Simulation summary

Crystal	Space group	System	Theory	Calculated band gap [eV]
Pb3SiO5	I4/mcm	-	rev-vdW-DF2	1.78
NiAl2B2	P4/mbm	-	optB86b-vdW	0.00
Li8TiSnO8	Amm2	-	evGW0@PBEsol	6.14
FePt6Au	P4/mmm	-	SCAN	0.00
TaZn7	Fm-3m	[111] axis strained uniaxially by +1.5%	HSEsol	0.00
Zr3Si5C8	P3m1	-	HSE06	1.42
InGa4AlP6	Pmm2	-	HSEsol	2.12
C2H5N11O2	P-1	P = 3 GPa	HSE06+D3	3.08